Calculations on Na2Fe2OS2 (space group I4/mmm, no. 139) with LDA yield a DOS within ~0.2 eV of E_F of 0.805 states/eV per atom, a spin polarisation near the Fermi level of -44.80 % and a maximum atom-resolved spin moment of 3.096 μ_B.
Calculations on MgCuGa (space group I4mm, no. 107) (cell parameters taken from MgPdGa) with r²SCAN yield a DOS within ~0.2 eV of E_F of 0.328 states/eV per atom, a mean Fermi speed of 9.509 10⁵ m/s, a Drude ħω_p (rms average over x, y and z) of 7.992 eV, a bare in-plane plasma frequency ω_p,ab of 8.518 eV, a bare c-axis plasma frequency ω_p,c of 6.820 eV and an orientationally averaged ρλ figure of merit of 9.119 10⁻¹⁶ Ω m².